formula, system, functional, remark, E_a for permeation (highest transition state on the easiest route through the glass vs. the free gas) [eV], "diffusion activation energy E_D (maximum along the most favourable pathway through the glass, measured from the most stable site) [eV]", zero-point vibrational energy correction to the permeation barrier height [eV]
normal-density amorphous SiO2 generated by bond switching, "one CO2 molecule, at the bottleneck of one simulation cell, in a ring of 7 Si and 7 O, centered 2.5 Å from the nearest atom of the unperturbed glass, shortest O–O contact 2.49 Å", r²SCAN+rVV10, not checked against measurements; the glass is a bond-switching model, 0.46, 0.95, 0.05